Crystal, System, Theory, Remark, Result
α-cristobalite SiO₂(101) with a single-silanol density of 4.9 nm⁻², "reaction O-H* + Ta(OEt)5 → O-Ta(OEt)4* + EtOH (first ligand exchange), in-plane supercell area of 1.63 nm²", HSE06-D3(BJ)//r2SCAN+rVV10 with a ωB97M-V cluster correction, r2SCAN+rVV10 missed its lab check on barriers, "barrier height ΔE‡ referenced to the adsorbed reactant state 0.06 eV; saddle-point energy relative to the reactant asymptote -1.63 eV; Ea,rev (from adsorbed products) 0.56 eV"
"Si(110), with one H on each top Si atom", "etch step (*Si)(*SiH)2SiCl + HF(g) → (*Si)(*SiH)SiClF + *SiH2 (HF breaking the Si-Si chain bond), 1.25 nm² cell", HSE06-D3(BJ)//r2SCAN+rVV10 with a CCSD(T) cluster correction, r2SCAN+rVV10 missed its lab check on barriers, ΔE‡ relative to the adsorbed reactants 2.49 eV; saddle-point energy relative to the separated-reactant asymptote 2.31 eV; reverse barrier 2.04 eV
(110)-oriented germanium in which every top surface atom carries one H atom, "etch step (*Ge)(*GeH)2Ge(OH) + H2O(g) + NH3(g) → (*Ge)(*GeH)Ge(OH)2 + *GeH2 + NH3(g) (H2O breaking the Ge-Ge chain bond, with NH3 as the proton's relay), simulation cell of 1.36 nm²", HSE06-D3(BJ)//r2SCAN+rVV10 with a ωB97M-V cluster correction, r2SCAN+rVV10 missed its lab check on barriers, ΔE‡ relative to the adsorbed reactants 2.16 eV; saddle-point energy relative to the separated-reactant asymptote 1.39 eV; reverse barrier height measured from the adsorbed product state 0.67 eV
otherwise clean InAs(001) with the β2(2×4) reconstruction, "reaction AsH3(g) + CH3* → AsH2* + CH4(g) (exchange with a surface group; the molecule's H atom bonds to the surface group's C atom, and the rest of the molecule stays on the surface) at a surface In atom at the trench's edge, co-adsorbed H on an adjacent As, slab supercell with 2.96 nm² surface area per side", HSE06-D3(BJ)//r2SCAN+rVV10, not checked against measurements, "forward reaction barrier from the adsorbed state 1.08 eV; ΔETS with reactants at infinite separation as reference 0.31 eV; activation energy of the reverse reaction starting from the adsorbed products 1.42 eV; maximum uphill energy along the full pathway through desorption, from any state to any later one 1.08 eV"
(2×1)-reconstructed Si₀.₅Ge₀.₅(100) surface with each dimer atom terminated by one hydrogen atom, "etch step (*Ge)(*Si)(*SiH)GeF + HF(g) → (*Ge)(*Si)GeF2 + *SiH2 (HF breaking the Ge-Si dimer bond), at the reacting Ge, whose initial neighbours F, Si, Si and Ge sit at 1.77, 2.40, 2.46 and 2.44 Å, with cleavage of the 2.46 Å bond, lateral cell area 1.22 nm²", rev-vdW-DF2//r2SCAN+rVV10, r2SCAN+rVV10 missed its lab check on barriers; one random arrangement of the alloy, ΔE‡ relative to the adsorbed reactants 1.50 eV; saddle-point energy relative to the separated-reactant asymptote 0.97 eV; reverse barrier 1.66 eV
bare (101̄0)-oriented wurtzite ZnO substrate, "reaction InMe3 → InMe2* + Me* (dissociative adsorption), A = 1.34 nm² per surface cell", HSE06-D3(BJ)//r2SCAN+rVV10, r2SCAN+rVV10 missed its lab check on barriers; a lower path may exist, forward reaction barrier from the adsorbed state 0.70 eV; ΔETS with reactants at infinite separation as reference -1.24 eV; reverse barrier 0.70 eV
"4H-SiC(000-1), with one H on each top C atom", "etch step (*Si)3CH + HF(g) → (*Si)3CF + H2(g) (HF replacing H), 0.98 nm² cell", RPBE//r2SCAN+rVV10, r2SCAN+rVV10 missed its lab check on barriers; on the hexagonally stacked one of this polytype's two terraces, ΔE‡ relative to the adsorbed reactants 3.94 eV; saddle-point energy relative to the separated-reactant asymptote 3.97 eV; reverse barrier height measured from the adsorbed product state 2.52 eV
"amorphous Si₂N₂O with surface concentrations [NH₂] = 1.7 nm⁻², [OH] = 3.4 nm⁻² and [NH] = 3.4 nm⁻²", "etch step (*NH)2(*O)SiF + HF(g) → (*NH)(*O)SiF2 + *NH2 (HF breaking the Si-N back bond), before its 1.71 Å bond breaks, the reacting Si has bonded neighbors F at 1.59 Å, O at 1.64 Å and N at 1.69 and 1.71 Å, simulation cell area 1.18 nm²", HSE06-D3(BJ)//r2SCAN+rVV10, "r2SCAN+rVV10 missed its lab check on barriers; a higher saddle may lie on the way; its edge-sharing tetrahedra may be unusually reactive; one patch of a glass that a learned potential made; one site of one small amorphous model; the surface is metastable, as it has a lower form", ΔE‡ relative to the adsorbed reactants 1.31 eV